Computed values

formula & space group & case & theory & remark & result & measured \\
\hline
Cd$_{4}$Se$_{5}$Zn & I-4 & temperature: 900, bands: hse06, carriers: electrons, doping: 19 & AMSET without the carriers' screening of phonons (r2SCAN's bands fitted to HSE06's, with spin-orbit coupling) & - & S (AMSET, n$_{e}$ = 10¹⁹ cm⁻³, T = 900 K) -186 μV/K; n-type PF_max at 900 K calculated with AMSET 4.7 μW/(cm K²); (S²σ)_max along the best-performing axis (n-type, T = 900 K, AMSET) 4.7 μW/(cm K²); thermoelectric power factor (PF) anisotropy ratio, best/worst axis, with electron doping optimised for the best axis (AMSET, T = 900 K) 1.0; maximum n-type thermoelectric figure of merit at 900 K for an assumed κ$_{L}$ 0.33 & - \\
CdS$_{4}$Sc$_{2}$ & Fd-3m & - & PBEsol, with HSE06's band energies & - & acoustic-mode share of the resistance to electron transport, to the nearest 5 percent 0.00 %; electron transport relaxation time τ$_{e}$ 34 fs; electron mobility along the highest-mobility axis (full matrix elements) 180 cm²/(V s); n-type Seebeck coefficient magnitude predicted by that model for 10¹⁸ carriers/cm³ 290 μV/K; DOS effective mass m*$_{d}$ of electrons with HSE06 band energies 0.30 m₀; weighted electron mobility μ(m*$_{DOS}$/m$_{e}$)^(3/2) 31 cm²/(V s) & - \\
aluminum antimonide & F-43m & - & Boltzmann equation in r2SCAN+rVV10 & - & wave-like tunneling fraction of the lattice thermal conductivity at 300 K from the Boltzmann transport equation with r2SCAN 0.56 %; max-to-min anisotropy ratio of the phonon thermal conductivity at 300 K from r²SCAN BTE calculations 1.00; lattice contribution to the thermal conductivity along the least conducting axis at 300 K, calculated by solving the BTE with the r²SCAN functional 56.30 W/mK; ⟨Γ/ω⟩ (phonon BTE, r2SCAN, 300 K) 0.18 %; isotropically averaged lattice contribution to the thermal conductivity at 300 K (vdW-corrected r2SCAN) 56.3 W/mK & thermal conductivity 60 W/(m K) (sphalerite, 300 K) \\
Ba3CeSe7 & Imm2 & - & perturbation theory (r2SCAN) & - & electronic contribution to the dielectric constant as entered in AMSET 7.2 & - \\
RbMn6O12 & P-1 & - & an independent-particle absorption spectrum (r2SCAN, shifted to HSE06's gap) & - & Δn(ω→0) in the IPA 0.357; spread of the absorption onset energy E$_{onset}$ between polarisations 0.01 eV; index of refraction n(λ → ∞) at the independent-particle level 2.65; high-frequency dielectric constant ε$_{∞}$ in the independent-particle approximation 7.02; photovoltaic efficiency limit for an absorber thickness of 100 nm 23.7 %; calculated absorption onset relative to the band gap 0.15 eV & - \\
Ga$_{4}$Na$_{3}$Rh$_{4}$ & I-43m & - & r²SCAN & - & volume per atom 19.6 Å^3/atom & - \\
HfIrZn & Cmcm & (011) surface & r²SCAN & - & workfunction 3.88 eV & - \\
Co$_{7}$Ti & Fm-3m & - & r²SCAN & - & highest magnetic moment on any atom 2.05 μB; net magnetization 1.36 T; absolute DOS spin polarization at E$_{F}$ 71 %; energy of the lowest non-ferromagnetic order relative to the ferromagnetic state 123 meV per magnetic atom & - \\
Ga$_{2}$PtSr$_{2}$Zn & Cm & NM calculation & r²SCAN & - & volume per atom 23.6 Å^3/atom & - \\
Ag$_{2}$LiSr & P6$_{3}$/mmc & - & r²SCAN & - & volumetric mass density 5.20 g/cm3; E$_{compound}$ − E$_{competing}$ phases 9 meV per atom; cohesive energy (E$_{coh}$) 2.50 eV per atom; electronic DOS g(E$_{F}$) 0.36 per eV per atom & - \\
α-pentatantalum trisilicide & - & - & r²SCAN & - & degree of current spin polarization (negative when minority-spin dominated) 0.00 %; smallest principal plasma frequency 2.33 eV; largest principal plasma frequency 2.81 eV; bulk resistivity times mean free path, ρ$_{0λ}$ 26.7 10⁻¹⁶ Ω m²; (ρλ)_min (best transport axis) 24.1 10⁻¹⁶ Ω m²; resistivity × electron MFP, worst axis 28.2 10⁻¹⁶ Ω m² & - \\
huntite-type yttrium gallium borate & - & - & r2SCAN with independent particles and HSE06's gap, at 589 nm & - & Δn at 589 nm (for hν < direct E$_{g}$) 0.063; index of refraction at λ = 589 nm (if hν is below the direct bandgap) 1.79 & - \\
O$_{7}$Sc$_{2}$Ti$_{2}$ & C2/m & - & an optimally tuned hybrid (PBE-based) & - & calculated difference between the minimum direct gap and the fundamental gap with the optimally tuned hybrid functional 0.16 eV; tuned short-range Fock exchange fraction α 25.0 %; Wannier function spread (tuning orbital) 1.06 Å² & - \\
Ag$_{2}$CdMg & Fm-3m & (111) surface plane & r²SCAN & - & γ$_{surf}$ 1.04 J/m² & - \\
MgSb4O9 & P2/c & - & Boltzmann equation in the hybrid HSE06 & - & coherence (tunnelling) conductivity normalised to total κ$_{L}$ at 300 K (HSE06 + BTE) 8.56 %; lattice thermal conductivity anisotropy κ$_{max}$/κ$_{min}$ at 300 K (HSE06) 1.83; lowest principal lattice thermal conductivity κ$_{lat}$ at T = 300 K with the HSE06 hybrid functional 3.69 W/mK; mode-averaged phonon linewidth normalized by frequency at 300 K with the HSE06 hybrid functional 2.1 %; average κ$_{L}$ at 300 K (HSE06, BTE) 5.12 W/mK & - \\
orthorhombic nickel germanide & - & - & r²SCAN & - & degree of cancellation of the positive thermal expansivity contribution by negative-γ phonon modes at T = 300 K (r2SCAN meta-GGA) 0.00 %; orientationally averaged coefficient of linear thermal expansion α$_{L}$ at 300 K from fully quasiharmonic r²SCAN calculations 13.2 ×10⁻⁶ K⁻¹; per-kelvin thermal expansion mismatch stress on a silicon wafer (using the r2SCAN expansivity) 2.52 MPa/K & - \\
FSbSrZn & P4/nmm & - & r²SCAN & - & E$_{f}$ -1.98 eV per atom & - \\
ScZrRu2 & Fm-3m & - & isotropic Eliashberg theory in r2SCAN & - & isotropic Eliashberg T$_{c}$ 0.0 K & - \\
AlSbTeZn & R3m & - & DD-RSH-CAM with spin-orbit coupling & - & calculated bandgap 2.05 eV & - \\
Tb4C2N & R-3m & - & r²SCAN & - & volume per atom 19.5 Å^3/atom & - \\
Pb7GeO16 & Immm & - & Boltzmann equation in r2SCAN & without scattering by electrons & max-to-min anisotropy ratio of the phonon thermal conductivity at 300 K from r²SCAN BTE calculations 1.17; lattice contribution to the thermal conductivity along the least conducting axis at 300 K, calculated by solving the BTE with the r²SCAN functional 5.05 W/mK; orientation-averaged phonon thermal conductivity at 300 K from r²SCAN Boltzmann transport calculations 5.58 W/mK & - \\
Ga$_{4}$O$_{7}$Sr & C2/c & temperature: 300 & HSE06 & - & c-axis κ$_{l}$ at T = 300 K obtained by solving the BTE at the HSE06 level 6.90 W/mK & - \\
Ta2NiB2 & P4/mbm & - & r²SCAN & - & average interband ε$_{2}$ from 800 to 2500 nm 29.8; average C$_{abs}$/V of a small sphere in water (λ = 700–1350 nm) 5.9 μm² per μm³; average C$_{abs}$/V of a small sphere in water (λ = 400–700 nm) 11.4 μm² per μm³ & - \\
O$_{8}$Sr$_{6}$Zr & Fm-3m & - & r²SCAN & - & κ$_{ph}$,a (300 K, r2SCAN BTE) 4.79 W/mK; κ$_{L}$ along b at 300 K (r2SCAN, phonon BTE) 4.79 W/mK; c-axis κ$_{lat}$ at 300 K from first-principles Boltzmann transport (r²SCAN) 4.79 W/mK; MFP below which phonons contribute 50% of κ$_{lat}$ at 300 K (r²SCAN, BTE) 48.2 nm; average lattice thermal conductivity κ$_{L}$ at 300 K without isotope scattering (Boltzmann transport equation, r2SCAN) 4.80 W/mK; four-phonon scattering fraction for heat-carrying modes at 300 K from the Boltzmann transport equation with r2SCAN 6.0 % & - \\
yavapaiite-type BaGeO$_{8}$P$_{2}$ & - & - & r2SCAN+U & - & E$_{f}$ -2.66 eV per atom & - \\
zinc azide & C2 & - & an independent-particle absorption spectrum (r2SCAN, shifted to HSE06's gap) & - & calculated absorption onset relative to the band gap 0.26 eV; optical anisotropy Δn (589 nm) 0.700; refractive index at 589 nm 1.90 & - \\
CsO$_{6}$SbTe & Imma & (001) surface plane & r²SCAN & - & γ$_{surf}$ 1.17 J/m² & - \\
CdGaNO & Pmn2$_{1}$ & - & r²SCAN & - & total magnetic moment per atom 0.00 Bohr magnetons per atom & - \\
PdSb2 & Pa-3 & - & r2SCAN+rVV10 & - & degree of current spin polarization (negative when minority-spin dominated) 0.00 %; v$_{F}$ (rms) 4.96 10⁵ m/s; smallest principal plasma frequency 2.85 eV; bulk resistivity times mean free path, ρ$_{0λ}$ 31.4 10⁻¹⁶ Ω m²; (ρλ)_min (best transport axis) 31.4 10⁻¹⁶ Ω m²; resistivity × electron MFP, worst axis 31.4 10⁻¹⁶ Ω m² & - \\
Hf$_{4}$N$_{5}$ & I4/m & - & the Boltzmann equation for a metal (on r2SCAN's electron-phonon coupling, with PBEsol's spin-orbit correction) & - & electron MFP at 300 K (r²SCAN, incl. SOC correction if any) 4.5 nm; resistivity due to electron-phonon scattering at 300 K 59.64 μΩ cm; ρ(300 K) for 8 nm × 8 nm wire (r2SCAN, SOC-corrected where applicable) 68.9 μΩ cm; τ$_{Drude}$ (300 K, r2SCAN, SOC-corrected where applicable) 6.0 fs; resistivity anisotropy ρ$_{max}$/ρ$_{min}$ (r2SCAN, with any spin-orbit correction) 1.42; r2SCAN electron-phonon resistivity at 300 K in the lowest-resistivity direction, including any SOC correction 47.78 μΩ cm & - \\
CsCl-type HgMn & - & - & r²SCAN & - & E$_{f}$ 0.04 eV per atom & formation enthalpy -1 kcal/mol \\
La$_{2}$MgNiO$_{6}$ & R-3 & - & r2SCAN+U+rVV10 & - & E$_{f}$ -2.84 eV per atom & - \\